SrGa2Te4 (Cccm) was studied in r²SCAN with spin–orbit coupling (remark: The undoped crystal's own electrons and holes change the coefficient by 10 μV/K or more up to 10¹⁸ per cm³ at 600 K and up to 10¹⁹ at 900 K, and the second set's often at heavier doping and lower temperature too. Those values, of which some even have their sign reversed, hang on the gap, and on giving electrons and holes the same relaxation time. r2SCAN usually makes a gap too narrow. HSE06 gives these bands a gap of 0.85 eV), where its undoped carriers of each sign (300 K) equals 3.4e+14 per cm³, its undoped carriers of each sign (600 K) equals 1.8e+17 per cm³ and its undoped carriers of each sign (900 K) equals 2e+18 per cm³. KBa2P5O15 (Pc) was studied in DFT-r2SCAN (remark: signs depend on the cell's orientation), where its ions' part of the Pockels coefficient (r11) equals -0.61 pm/V, its ions' part of the Pockels coefficient (r13) equals -0.43 pm/V, its ions' part of the Pockels coefficient (r23) equals -0.36 pm/V, its ions' part of the Pockels coefficient (r53) equals 0.41 pm/V, its ions' part of the Pockels coefficient (r33) equals 0.02 pm/V and its ions' part of the Pockels coefficient (r42) equals -0.25 pm/V.